{"formula": "Br-modified H-Si(111) (originally one H on each top Si, 7.8 Br/nm² in place of H)", "case": "recoil ejection of Br from the surface, outermost Br atom with 1 Br-Si bond to the surface, recoil along the outward surface normal, 1.15 nm² cell, 0 K", "xc": "PBEsol on r²SCAN geometries", "remark": "the same calculation in r2SCAN missed its lab check on differences between elements' cohesive energies", "unrelaxed removal energy of neutral Br (all atoms fixed) [eV]": 3.65}
{"formula": "p(2×2) buckled-dimer model of the bare Si₀.₅Ge₀.₅(100) surface", "case": "recoil ejection of Ge from the surface, kick along the outward normal to the Ge atom, which has 1 Ge-Ge and 2 Ge-Si bonds to the surface and lies 0.01 Å below the highest atom, 1.22 nm² cell at 0 K", "xc": "HSE06 on r²SCAN geometries", "remark": "not checked against measurements", "unrelaxed removal energy of neutral Ge (all atoms fixed) [eV]": 5.74}